Calculated properties

At the r2SCAN meta-GGA level, a neutral vacant chlorine site in rock-salt muriate of potash (in the potassium-rich limit, using a cell of 32 atoms) shows an E<sub>f</sub> of 0.42 eV.

According to DFT-LDA, a neutral Te-on-Se antisite (next to 4 Zn) in Hg2Zn5Se2Te5 [P1] (28-atom cell, from the pure elements) (remark: doubtful: it includes the strain energy of another functional's geometry) has an E<sub>f</sub> of 0.40 eV.

At the HSE06+D3(BJ) level, a neutral vacant tellurium site in Pt<sub>3</sub>S<sub>3</sub>Se<sub>2</sub>Te [P3m1, No. 156] (36-atom supercell, referenced to the pure elements) (remark: doubtful: it includes the strain energy of another functional's geometry) shows an E<sub>f</sub> of 2.43 eV.

According to HSE06 hybrid DFT, the neutral silicon self-interstitial in Ag<sub>2</sub>Si<sub>4</sub>Y<sub>3</sub> [C2/m, No. 12] (27-atom supercell, referenced to the pure elements) (remark: doubtful: it includes the strain energy of another functional's geometry) has an E<sub>f</sub> of 1.53 eV.

According to N12, neutral fluorine in an interstitial position in zinc titanium nitride (ZnTiN<sub>2</sub>) [I-42d, No. 122] (40-atom supercell, referenced to the pure elements) (remark: doubtful: it includes the strain energy of another functional's geometry) has an E<sub>f</sub> of -0.04 eV.

According to DFT-LDA, a neutral Al-on-Nb antisite in NbNiCuAl [F-43m] (32-atom cell, from the pure elements) (remark: doubtful: it includes the strain energy of another functional's geometry) has an E<sub>f</sub> of -0.66 eV.

At the DFT (PBEsol) level, a neutral vacant oxygen site (site 1 of 4) in O<sub>8</sub>Si<sub>3</sub>Sn [C2, No. 5] (24-atom supercell, referenced to the pure elements) shows an E<sub>f</sub> of 5.07 eV.

According to r2SCAN meta-GGA, a neutral Al-on-As antisite (next to 6 In) in In3AlAs4 [R-3m] (32-atom cell, from the pure elements) (remark: doubtful) has an E<sub>f</sub> of 0.97 eV.

According to DFT (PBEsol), the neutral selenium self-interstitial in In<sub>3</sub>Se<sub>2</sub> [Fdd2, No. 43] (in the indium-rich limit, using a cell of 30 atoms) has an E<sub>f</sub> of 1.01 eV.

At the r2SCAN meta-GGA level, a neutral vacant yttrium site (12-fold site) in Ga<sub>8</sub>Ru<sub>3</sub>Y<sub>3</sub> [C2/m, No. 12] (28-atom supercell, referenced to the pure elements) shows an E<sub>f</sub> of 4.25 eV.

According to r2SCAN+SOC, a neutral vacant germanium site (site 6 of 6) in Ge<sub>3</sub>Si<sub>2</sub>Sn [Pmm2, No. 25] (24-atom supercell, referenced to the pure elements) has an E<sub>f</sub> of 2.73 eV.

At the HSE06 hybrid DFT level, a neutral Pd vacancy (site 1 of 3) in La2Pd4Ge3Si [P-4m2] (30-atom cell, from the pure elements) (remark: doubtful: it includes the strain energy of another functional's geometry) shows an E<sub>f</sub> of 2.21 eV.

At the r2SCAN meta-GGA level, a neutral vacant arsenic site (6-fold site) in tantalum diarsenide (TaAs<sub>2</sub>) [C2/m, No. 12] (in the tantalum-rich limit, using a cell of 36 atoms) shows an E<sub>f</sub> of 2.05 eV.

According to r2SCAN meta-GGA, a neutral vacant scandium site (13-fold site) in AuRu<sub>2</sub>Sc<sub>3</sub> [P4/mmm, No. 123] (24-atom supercell, referenced to the pure elements) (remark: doubtful) has an E<sub>f</sub> of 3.73 eV.

According to r2SCAN meta-GGA, a neutral vacant aluminum site (site 2 of 7) in Al<sub>7</sub>As<sub>6</sub>Sb [R3m, No. 160] (42-atom supercell, referenced to the pure elements) has an E<sub>f</sub> of 3.28 eV.

At the r2SCAN meta-GGA level, a neutral tin antisite on the antimony site in As<sub>3</sub>Cd<sub>2</sub>SbSn<sub>2</sub> [C2, No. 5] (32-atom supercell, referenced to the pure elements) shows an E<sub>f</sub> of 0.87 eV.